First-principles data

formula & space group & system & functional & result \\
\hline
vacancy-ordered double perovskite Cs$_2$I$_6$Te & - & +2.4% shear strain between [110] and [001] & DFT (PBEsol) & mean nearest-neighbour distance 3.185 angstrom; minimum distance from Cs to its nearest neighbors 4.068 angstrom; longest Cs bond length in the first coordination shell 4.142 angstrom \\
monoclinic PdPtSe$_3$Te & Pc & +3% biaxial strain in the (001) plane, other dimensions held & rev-vdW-DF2 & mean nearest-neighbour distance 2.497 angstrom; minimum distance from Te to its nearest neighbors 2.594 angstrom; longest Te bond length in the first coordination shell 2.646 angstrom \\